Calculated properties

| compound | symmetry | theory | calculated band gap [eV] |
|---|---|---|---|
| hexagonal AgAl3Ge2Sc3 | #189 | LAK | 0.0 |
| orthorhombic Pb4Se5Sr | #71 | DD-r²SCANH | 1.5 |